Simulation summary

## Sn5Se2Te3 [Immm]
PET-OMat-S (machine-learned potential) results
minimum optical phonon frequency ω_min at the Γ point (imaginary modes negative): -57.58 cm^-1

## Sb2Se3S [Cm]
SevenNet-0+D3(BJ) (machine-learned potential) results
formation energy from the elements: -0.27 eV per atom

## ZrMgSe2 [P63/mmc]
SCAN results
CBM effective mass: 0.59 m0

## InNiAu2 [I4/mmm]
r²SCAN results
D(E) averaged from about 0.2 eV below to about 0.2 eV above E_F: 0.464 states/eV per atom
average electron speed at the Fermi level: 8.208 10⁵ m/s